Calculated properties

When the (111) facet of awaruite (FeNi3) (4.0 Å thick layer) is calculated with PBEsol, the work function Φ is 5.11 eV.
We ran PBEsol on a neutral Se vacancy (next to 3 Pt) in PdPtTe2Se2 in P3m1 (24-atom cell, from the pure elements) and found that its defect formation enthalpy ΔHf is 1.83 eV.
When the (100) surface of In2GaP3 in Imm2 (6.0 Å film) is calculated with LDA, the surface energy γ is 0.87 J/m^2.
We ran PBEsol on beta-FeB(001) surface in Pnma (5.9 Å thick layer) and found that its net magnetic moment μ is 0.87 μB per atom.
When a nanosheet of GaInS2 in P-3m1 (layer number N = 1) is calculated with PBEsol+D3 (remark: doubtful), the electron affinity is 3.99 eV.
When Pb4SSeTe2 in Pmm2 is calculated with PBE, the directionally averaged hole effective mass (harmonic mean) is 0.119 m0.
We ran AM05 on Ge2SiC in P-4m2 and found that its electronic density of states near the Fermi level (within about 0.4 eV) is 0.083 states/eV per atom.
We ran PBE on In2SrP2(11-20) surface in P63/mmc (4.1 Å thick layer) and found that its surface energy γ is 0.55 J/m^2.
We ran PBEsol on Cu3Au-type Au3Pd and found that its electronic density of states near the Fermi level (within about 0.4 eV) is 0.380 states/eV per atom.
When Sn substituting for Si (site 2 of 2) in TaTi3Si4 in Pmmm (6.25% Sn) is calculated with r2SCAN, the lattice parameter a is 3.603 Å, the lattice parameter b is 4.429 Å, the cell parameter along the c axis is 7.591 Å, the average bond length at the dopant site (12 nearest neighbors) is 2.887 Å and the volumetric strain based on volume per atom is 2.390 %.
We ran PET-OMat-S (machine-learned potential) on ZrSiC2(11-20) surface in R3m (4.9 Å thick layer) and found that its surface energy γ is 1.38 J/m^2.
We ran PBE on Zr2SrBaO6 in Amm2 and found that its CBM effective mass is 0.56 m0.
When a neutral Al vacancy defect (VAl) in AlScO3 in R3c (vs. pure elements, 40 atoms/cell) is calculated with LAK (remark: doubtful: it includes the strain energy of another functional's geometry), the defect formation enthalpy ΔHf is 12.93 eV.
When Sc substituting for Zr in HfZr2Se6 in P-3m1 (1 in 8) is calculated with PBE+D3(BJ), the lattice parameter a is 3.734 Å, the cell parameter along the c axis is 17.93 Å, the average bond length at the dopant site (6 nearest neighbors) is 2.678 Å and the volumetric strain based on volume per atom is -1.151 %.
When GaInSb2 in P3m1 is calculated with PBE+D3 (remark: doubtful: it includes the strain energy of another functional's geometry), the E_form is -0.10 eV atom⁻¹.
When Zr substituting for Y (ZrY) in YB6 in Pm-3m (substituted fraction x = 1/4) is calculated with r2SCAN, the electronic density of states near the Fermi level (within about 0.4 eV) is 0.120 states/eV per atom.